Computed values

Formula, Symmetry, Functional, Remark, "Residual resistivity per at.% excess W in the dilute limit, with W_Al antisites at the 2b Al site [μΩ·cm]"
hexagonal Al5W, P6322, RPBE + defect scattering theory, "not checked against measurements; this defect holds the excess only above a site fraction of about 7e-11 at 400 °C; only the initial slope, as a whole at.% may add far less", 55.4